* Cs4 Cu1 Rb1 Sb2 (space group No. 166), uniaxial strain ∥ [1-100]: +1%: B3LYP computed energy band gap 1.55 eV
* Mg2 Pb1 Se2 Sn1 Te2 (space group No. 156), ε_biax = -2% in the (0001) plane: WC computed energy band gap 0.82 eV
* MnFe4Pt3Pd4 (space group Pmmm), on the lattice of MnFe4Pt3Ni4: rMS-RPBEl computed energy band gap 0.00 eV
* N4 U1 W1 (space group No. 123), +1.5% biaxial strain in (001), no Poisson relaxation: GGA-PBEsol computed energy band gap 0.00 eV
* tetragonal tungsten bronze K3Li2Nb5O15 (space group No. 127), ε_biax = -1.5% in the (110) plane: HISS computed energy band gap 3.87 eV; vs measured: unstrained K3Li2Nb5O15 (P4bm): band gap = 3.2 eV (298 K)
* Al1 Nb2 Ru4 Ti1 (space group No. 160), 50% unlike-species pairs, R3m ordering: HSE computed energy band gap 0.00 eV
* 33R-SiC (space group R3m), -1.2% biaxial strain in the (10-10) plane: HSE computed energy band gap 2.83 eV; vs measured: unstrained SiC (33R, R3m): band gap = 3.0 eV (4.2 K)
* C6H10N4O (space group No. 2), at a pressure of 1 GPa: r²SCAN computed energy band gap 4.20 eV
* Mg2Hg2Zn3CuS8 (space group Pm), on the lattice of Mg2Hg2Zn3CdS8: GGA-PBEsol computed energy band gap 0.00 eV
* C10H6Cl2N2S2 (space group No. 2), at a pressure of 1 GPa: r²SCAN computed energy band gap 2.66 eV
* AgAlO2 (space group P63/mmc): HSE computed energy band gap 2.91 eV; vs measured: AgAlO2 (orthorhombic β, Pna21): band gap = 2.95 eV
* RuC4O4 (space group Ibam): HSE computed energy band gap 3.04 eV
* Bi2 Cs2 Lu2 S1 (space group No. 139), uniaxial ε_[100] = +2.4%, ε_⊥ = 0: GGA-PBEsol computed energy band gap 0.00 eV
* cobalt digermanide (CoGe2) (space group No. 64): HSE computed energy band gap 0.00 eV; vs measured: CoGe2 (phase not stated): band gap = 0 eV (metallic, no gap)
* Ni4 Si6 Y1 (space group No. 121), fixed YRu4Si6 cell: rev-vdW-DF2 computed energy band gap 0.00 eV
* Mg1 Se3 Zn2 (space group No. 119): GGA-PBEsol computed energy band gap 1.57 eV
* Cs3PO2S2 (space group Imm2): DSH computed energy band gap 5.62 eV
* Ge1 Ni3 Si2 Ti3 (space group No. 44), fixed Ti3Pt3GeSi2 cell: HSE computed energy band gap 0.74 eV
* Mo1 O6 Y3 (space group No. 148), ε_biax = +2% in the (10-10) plane: r²SCAN (remark: doubtful: a missing or small moment may come from starting with too little spin, or none) computed energy band gap 0.00 eV
* Pt1 Sn1 U1 (space group No. 189): r²SCAN computed energy band gap 0.00 eV
* Mg2 Se4 Sn1 (space group No. 227): r²SCAN (remark: doubtful: the gap is so narrow that the bands may be crossed or inverted) computed energy band gap 0.03 eV
* Sr4ZnO5 (space group I4/m): AM05 computed energy band gap 2.63 eV
* Ga1 Pt1 Ti4 (space group No. 97), ε_biax = +2.4% in the (110) plane: GGA-PBEsol computed energy band gap 0.00 eV
* Mo1 Nb1 S6 Ti1 (space group No. 156), ε_biax = +2% in the (0001) plane: LDA computed energy band gap 0.00 eV